Simulation summary

compound, system, theory, remark, solution energy (taking up rock-salt CaO and giving off monoclinic HfO2) [eV per Ca], change on doping in the vacuum-level step (face with the higher vacuum level before doping minus face with the lower vacuum level before doping) [eV]
"freestanding Hf0.5Zr0.5O2 membrane with (100) faces and 6 cation layers, derived from the polar oIII polymorph (Pca2_1)", "polar axis c, Hf and Zr in alternate planes, 1×2 cell, bare, doped with 1 Ca for Hf and 1 O vacancy per 51 Å² cell, dopants in the second cation layer at the face with the lower vacuum level before doping", LDA on r²SCAN+rVV10 geometries, not checked against measurements; includes a move of the O vacancy to the surface, 0.287, 0.12